First-principles data

Within PBE+D3(BJ), AgBr₄Ga (space group Cmcm, No. 63) is found to have a ΔEf of -0.82 eV per atom. Within BLYP, GeSi (010) (space group Cm, No. 8) (d_slab = 4.0 Å, hydrogen termination) is found to have a computed min. direct gap of 2.128 eV. Within PET-OMat-S (machine-learned potential), Se substituting for Te in TiRuTe (space group F-43m) (1 in 8) is found to have a substitution energy E_sub of 0.22 eV. rock-salt AgBr (space group Fm-3m) was studied in GGA-PBE, where its orientationally averaged electronic relative permittivity εr,∞ equals 5.925, its long-wavelength index of refraction (isotropic average) equals 2.434 and its birefringence n∥ − n⊥ relative to the optic axis equals 0.000. In experiments on AgBr (Fm-3m), the electronic permittivity is 4.62 (NaCl type) and the refractive index is 2.2 (infrared). Within LDA+U, the (11-20) surface of MgZnO2 (space group P3m1) (9.8 Å film) (remark: doubtful: it includes the strain energy of another functional's geometry) is found to have a surface energy γ of 1.41 J m⁻². A (010) slab of Ca₂CdPd (film thickness ~8 Å, plane indexed on the ordered lattice) was studied in GGA-PBEsol, where its work function φ equals 2.78 eV. Within GGA-PBEsol, wurtzite zinc selenide (101̄0) (t_film = 6.9 Å) is found to have an ionization potential of 5.67 eV. In experiments on ZnSe (F-43m), the ionisation energy is 6.7 eV (sum of band gap and electron affinity). Within PBE+D3(BJ), CuO₂Sn (space group P4mm, No. 99) is found to have a cell volume per atom of 15.1 Å³ per atom.